DFT results

formula & space group & case & method & remark & result & measured \\
\hline
tetragonal TiTa2Mn & P4/mmm, tetragonal & - & DFT-PBEsol & without LO-TO splitting & ω_max(Γ) 274 cm⁻¹ & - \\
LiAlS2 & I-42d & - & DFT-PBEsol & - & bulk modulus 48 GPa & - \\
tetragonal LaTi2In3 & P4/mmm, tetragonal & - & PET-OMat-S (machine-learned potential) & without LO-TO splitting & ω_max(Γ) 203 cm⁻¹ & - \\
tetragonal Ba2VS2Se2 & I4/mmm, tetragonal & - & DFT-PBEsol & without LO-TO splitting & ω_max(Γ) 299 cm⁻¹ & - \\
trigonal TiW3S5Te3 & P3m1, trigonal & - & SCAN & - & mean density of states in a window of roughly ±0.4 eV centred on EF 0.258 states/eV per atom & - \\
monoclinic AgAu2Cu2 & C2/m, monoclinic & - & OFR2 & - & heat of formation -0.01 eV atom⁻¹ & - \\
rhombohedral ordered HgS0.4Te0.6 & R3m, rhombohedral & - & PET-OMat-S (machine-learned potential) & - & mean atomic volume 32.9 Å3/atom & - \\
ScMo5 & Cmmm & - & PET-OMAD-S (machine-learned potential) & - & bulk modulus 203 GPa & - \\
monoclinic GeCdSn2SbAs3 & Cm, monoclinic & - & DFT-PBEsol & - & heat of formation 0.07 eV atom⁻¹ & - \\
chalcopyrite copper indium diselenide & - & - & DFT-HSE06 & - & computed band gap 0.76 eV & band gap = 1.05 eV (chalcopyrite, direct) \\
triclinic Tl2SeSO5 & P1, triclinic & - & r²SCAN+rVV10 & - & computed min. direct gap 3.346 eV & - \\
monoclinic NaY2AgSe4 & P2/m, monoclinic & pressurized to 1 GPa & PET-OMAD-S+D3(BJ) (machine-learned potential) & - & mean atomic volume 22.4 Å3/atom & - \\